Formula  Space group  Case  Functional  Remark  Result
Zr2MoB6  P6/mmm  Sc substituting for Zr, 1 in 12  DFT-PBEsol  -  substitution energy -0.23 eV
TiTa4W5  P4/mmm, No. 123  -  EAM (force field)  -  volume 16.8 Å³ per atom
PdCd  -  (110)-oriented slab, about 11 Å thick, with Zn for the outermost Cd  TM  -  work function 4.27 eV
CuAl2Se4  I-42m, No. 121  -  SOGGA  -  volume 22.2 Å³ per atom
terbium oxide telluride  I4/mmm, No. 139  -  HSE03  -  largest spin moment on one atom 5.902 μB
Ag2Ga2S3Te  C2  -  HSEsol  -  theoretical widest gap near the Fermi level 1.875 eV; theoretical gap between filled and empty levels 1.875 eV
SrMgHg2Al2  C2/m, No. 12  -  DFT-r2SCAN  -  lattice constant a 7.974 Å; lattice constant b 4.592 Å; lattice constant c 7.637 Å; density 6.736 g/cm³; mean distance to the nearest neighbour 2.855 Å; mean distance from Sr to its 14 nearest neighbours 3.529 Å
TiVMoPt  F-43m, No. 216  -  DFT-r2SCAN  -  volume 14.8 Å³ per atom
CoAuIn3  P3m1, No. 156  (11-20) surface, 6.7 Å film  DFT-HSE06  -  work function 4.33 eV
Ta5W  Cmmm, No. 65  (1 0 0) surface, 13.8 Å film  vdW-DF  doubtful: it includes the strain energy of another functional's geometry  surface energy 2.53 J/m²
IrCo  -  (010)-oriented slab, about 8 Å thick ({0001} on the underlying hexagonal axes), with Ni for the outermost Co  DFT-HSE06  -  net magnetic moment 1.04 μB per atom
BaPdGa6  P4/mmm  neutral Ga vacancy (next to 5 Ga), 32-atom cell, from the pure elements  DFT-r2SCAN  -  formation energy 1.46 eV
Hg2Zn3Se2STe2  Cm  -  Stillinger-Weber (force field)  -  bulk modulus 66 GPa
RuIn2  P4/mmm, No. 123  Cd-for-In substitution (CdIn), 1 in 16  DFT (LDA)  doubtful: it includes the strain energy of another functional's geometry  substitution energy 0.32 eV
H2MnAsO5  C2/c, No. 15  neutral vacant Mn site (VMn), 36-atom cell  DFT-r2SCAN  not the ground state  net spin moment of the cell 9 μB; largest spin moment on one atom 2.845 μB
As5Te7I  P1, No. 1  neutral vacant As site (VAs) (site 4 of 5), 26-atom cell  r²SCAN+D3(BJ)  -  mean outward shift of the defect site's first shell of neighbours -0.016 Å; largest shift of a host atom 0.367 Å